Computed values

PET-OMat-S (machine-learned potential) gives Rb2MoWCl12 (#166) ((0001) biaxial strain, ε = +4.5%) a strain energy Es of 3.011 meV per atom and an average in-plane stress (tensile positive) of 0.283 GPa.